First-principles data

At the DFT (PBEsol) level, a neutral Te interstitial in CdZnTe2 (R3m) (under -3% of biaxial strain in the (0001) plane ({111} on the underlying cubic axes), 28-atom cell) shows a largest atomic shift in the host crystal of 1.981 Å.

According to r2SCAN meta-GGA, a (110)-oriented surface of Hf3ZrCo2 (Pmc2_1) (11.4 Å thick) has an electronic density of states near the Fermi level (within about 0.2 eV) of 0.763 states/eV per atom.

At the PET-OMAD-S (machine-learned potential) level, a neutral Pt vacancy in YRhPt2 (P4/mmm) (32-atom cell, from the pure elements) shows a defect formation energy of 1.9 eV.

At the HISS level, TiMo (Pmmn) shows a theoretical band gap of 0.0 eV.

According to optB88-vdW, NiVO4 (Imma) (remark: doubtful: the moment doesn't fit the electron count, so bands are partly filled on this k-mesh) has a highest spin magnetic moment among all atomic sites of 0.714 Bohr magnetons.

At the r2SCAN meta-GGA level, Cs4Ga2H8ClF (I4/mmm) shows a formation energy from the elements of -0.6 eV per atom.

According to r2SCAN meta-GGA, a Ru_Pt[0] center in Ru3Pt2 (I4/mmm) (supercell size: 25 atoms, chemical potential limit: Pt-rich) has a defect formation energy of -0.1 eV.

According to HSE06 hybrid DFT, a v_O[0] center (site 2 of 3) in BaUO4 (Pbcm) (24-atom host supercell) (remark: doubtful) has a theoretical largest energy gap near the Fermi level of 1.540 eV.

According to r2SCAN meta-GGA, a (110)-oriented surface of MnAuCuAl (F-43m) (4.3 Å thick) (remark: doubtful: it includes the strain energy of another functional's geometry) has an E_surf of 1.2 J/m^2.

At the BEEF-vdW level, a Sr_In center in AgInSe2 (R-3m) (on 1 of 7 sublattice sites) (remark: doubtful: it includes the strain energy of another functional's geometry) shows a substitution energy E_sub of -2.7 eV.

According to MACE-MPA-0 (machine-learned potential), Ta2NbWIr (Fmm2) has a mixing energy relative to Ta2W2Ir and Ta2Nb2Ir in the I4/mmm structure of -15.44 meV atom⁻¹.

According to r2SCAN meta-GGA, a (100)-oriented surface of Ba2ThAg2Se5 (C2/m) (6.3 Å thick) has an ionization potential (IP) of 3.8 eV.

According to r2SCAN meta-GGA, Zn substituting for Cu in SrAuCuSi2 (I-4m2) (1 in 5) has a unit-cell edge length a of 4.279 Å, a lattice constant c of 10.21 Å, an average distance from the dopant site to its 4 nearest neighbors of 2.588 Å and a relative change in volume per atom of 0.736 %.

According to vdW-DF3-opt2, a (010)-oriented surface of Au4CuGa (Cmmm) (10.9 Å thick) has a work function φ of 5.2 eV.

According to SevenNet-0 (machine-learned potential), a v_O[0] center (next to 2 Ta) in K4Ta3NbO12 (Im-3m) (40-atom supercell, referenced to the pure elements) has a defect formation energy of 5.4 eV.

According to GFN1-xTB (tight binding), As substituting for Ge (site 6 of 6) in SnSi6CGe6 (Cm) (1 in 18) has an electronic density of states near the Fermi level (within about 0.4 eV) of 0.106 states/eV per atom.